Computed values

hybrid DFT (HSE06) gives a Si-on-C substitution in monoclinic CHfN2Nb3 in C2 (on 1 of 5 sublattice sites) a substitution energy E_sub of 4.22 eV.
DFT (r2SCAN) gives Nb8BC3 in C2/m a crystal density of 7.694 g/cc, a mean NN distance of 2.178 angstrom, an a of 9.929 angstrom, a b-axis lattice constant of 6.208 angstrom, a cell parameter along the c axis of 7.428 angstrom and an angle between the a and c axes of the conventional cell of 131.9 deg.
r2SCAN+SOC predicts that a neutral P vacancy in tetragonal BBaIr2P in I4mm (cell size N_atoms = 25) has a density of states within about 0.4 eV of the Fermi energy of 0.376 states/eV per atom.
r2SCAN-L gives a Ta-on-Hf substitution in cubic CHfRu3 in Pm-3m (on 1 of 8 sublattice sites) (remark: doubtful: it includes the strain energy of another functional's geometry) a substitution energy E_sub of 1.16 eV.